Formula & Space group & System & Method & Result & experimental value \\
\hline
KCaBi & P4/nmm & - & r2SCAN+rVV10 & B$_0$ 19 GPa & - \\
NaLiThTeO$_6$ & P2$_1$ & - & r2SCAN & density 6.53 g/cm^3; crystal binding energy relative to isolated atoms 5.14 eV per atom & - \\
BNTe$_3$ & P321 & - & r2SCAN & heat of formation -0.49 eV per atom & - \\
LiPtAs & Cmcm & - & r2SCAN & magnetization M 0.00 μ_B/atom & - \\
Ti2Re3Cu2 & I4/mmm & - & r2SCAN & theoretical VBM–CBM gap 0.00 eV & - \\
AgVF$_6$ & P312 & element: Li & r2SCAN+U & average Li binding energy at interstitial sites 4.56 eV per atom; V$_{avg}$ for Li intercalation 4.56 V; relative volume change on filling with lithium 1.8 %; energy of the Li-filled structure relative to competing phases 6 meV/atom; average voltage V$_{ave}$ on Li uptake 4.56 V & - \\
sulphur trioxide & P2$_1$/c & - & r2SCAN+rVV10 & density 2.62 g/cm^3; energy relative to competing phases -205 meV/atom; crystal binding energy relative to isolated atoms 4.07 eV per atom & density 2.42 g/cm³ (asbestos-like form); SO3 (phase not stated): cohesive energy 1480.8 kJ/mol, or 3.8369 eV per atom (enthalpy of atomisation at 298 K) \\
beta-NaS & P63/mmc & - & HSE06 & magnetization M 0.00 μ_B/atom & - \\
scheelite-type LuVO4 & I41/a & - & r2SCAN & magnetization M 0.00 μ_B/atom & - \\
Na$_3$YCu$_2$Se$_4$ & Pmma & - & HSE06 & magnetization M 0.00 μ_B/atom & - \\
NaNiIO$_6$ & P312 & - & r2SCAN+U & heat of formation -0.84 eV per atom & - \\
NdMn$_2$Ge$_2$ & I4/mmm & - & r2SCAN & density 6.98 g/cm^3; energy relative to competing phases -116 meV/atom; density of states at the Fermi energy 0.52 per eV per atom & - \\